- clean GaAs(111)B-2×2, neutral B atom on Ga's site, 1.66 nm² cell: rev-vdW-DF2//r2SCAN+rVV10 (remark: r2SCAN+rVV10 missed its lab check) segregation energy from the sixth atomic layer to the second atomic layer, negative if favourable -0.45 eV, fourth-layer segregation energy, referenced to the sixth layer, negative if favourable 0.10 eV